Simulation summary

HSE06 run on Ti2GeO6 (C222) (remark: doubtful: it includes the strain energy of another functional's geometry) finished: excess enthalpy over a mechanical mixture of P6222 TiO2 and P6222 GeO2 = -19.27 meV/atom
rigid-ion Morse (force field) run on TiGe2O6 (C222) (remark: doubtful: the cell and its end members may not have kept one structure) finished: excess enthalpy over a mechanical mixture of P6222 TiO2 and P6222 GeO2 = 0.887 meV/atom